First-principles data

compound	symmetry	functional	crystallographic density Dx [g cm⁻³]	average nearest-neighbour interatomic distance [Å]	a [Å]	b [Å]	length of lattice vector c [Å]	lattice angle β of the conventional cell [degrees]	lab value
monoclinic FeTa2O6	C2/m, monoclinic	HSE06	7.603	1.880	9.845	3.780	6.653	115.0	FeTa2O6 (tapiolite, P42/mnm): density = 7.9 g/cm³ (298 K)